Calculated properties

formula  system  theory  remark  most negative segregation energy among the sites, from the most stable site in bulk Cu (negative = attractive) [eV]
S at the Σ27 (115)[1-10] symmetric tilt grain boundary in fcc Cu  boundary loaded with 1.0 solute atoms per nm²  r²SCAN  this method missed its lab check; may depend on the cell's size  -0.35